DFT results

Formula & Symmetry & Case & Theory & Result & lab value \\
\hline
LaFe2Ga & #194 & using the LaFe2Si cell parameters & optPBE-vdW & density of states within about 0.2 eV of the Fermi energy 0.791 states/eV per atom; spin polarization ratio near the Fermi energy -2.99 %; largest local magnetic moment (spin contribution) 1.368 μ_B & - \\
AlYMg2 & Fm-3m & - & PET-OMAD-S (machine-learned potential) & longitudinal wave velocity of the polycrystalline aggregate 4.616 km/s; transverse elastic wave velocity in the polycrystal 2.204 km/s; Debye temperature derived from elastic moduli 264.7 K & - \\
orthorhombic tridymite (SiO2) & #20 & - & HSE06 & computed band gap Eg 7.40 eV & SiO2 (phase not stated): band gap = 9.0 eV (indirect) \\
MnAu3In & #11 & - & r2SCAN+rVV10 & net spin moment 0.87 μB/atom & - \\
La2SnO2 & I4/mmm & - & HSE06 & density of states within about 0.2 eV of the Fermi energy 0.222 states/eV per atom; polycrystalline shear modulus in the Voigt-Reuss-Hill approximation 34.00 GPa; Hill Young's modulus EH 85.23 GPa; stiffness matrix element C11 122.7 GPa; stiffness matrix element C12 31.23 GPa; stiffness matrix element C13 30.54 GPa & - \\
Pb4S3 & #166 & - & HSE06 & density of states within about 0.2 eV of the Fermi energy 0.299 states/eV per atom & - \\
WIr2Co & #40 & - & HSE06 & volume 13.3 Å³ per atom & - \\
FePt2Ga & #139 & +2% [001] uniaxial strain & optB88-vdW & density of states within about 0.2 eV of the Fermi energy 0.694 states/eV per atom; ⟨vF⟩ 3.434 10⁵ m/s; spin polarization ratio near the Fermi energy -62.44 %; largest local magnetic moment (spin contribution) 2.958 μ_B & - \\
Y5Pb2O12 & #12 & - & r2SCAN & ⟨d⟩ from the Pb site to its 6 NNs 2.143 Å & - \\
Hf7AlC2N2 & Pmm2 & +3% biaxial strain in the (001) plane, other dimensions held & LAK & density of states within about 0.4 eV of the Fermi energy 0.449 states/eV per atom & - \\
Hf2AlC MAX phase & P63/mmc & - & PET-MAD-S 1.6 (machine-learned potential) & volume 16.3 Å³ per atom & - \\
Au5In & #155 & - & PET-OMat-S (machine-learned potential) & volume 18.6 Å³ per atom & - \\
SnCl2F & I4/mmm & on the lattice of PbCl2F & GW (G₀W₀@HSE06) & computed direct band gap 4.814 eV & - \\
ordered Mg0.5Zn0.5SnTe2 & #10 & - & r2SCAN & formation energy per atom -0.40 eV atom⁻¹ & - \\
Ni3FePt4 & #123 & - & PBEsol & net spin moment 0.77 μB/atom & - \\
ordered Mo1.5W1.5Sn & #148 & - & SevenNet-l3i5 (machine-learned potential) & polycrystalline shear modulus in the Voigt-Reuss-Hill approximation 60.56 GPa; Hill Young's modulus EH 165.3 GPa; stiffness matrix element C11 279.9 GPa; stiffness matrix element C12 155.9 GPa; stiffness matrix element C13 174.7 GPa; stiffness matrix element C33 262.8 GPa & - \\